InScYN3 (P3m1, No. 156), +3% shear strain between [11-20] and [1-100] by PBE → mean distance to the closest neighbouring atom 2.313 Å, shortest bond length from Y to its first coordination sphere 2.378 Å, longest Y bond length in the first coordination shell 2.404 Å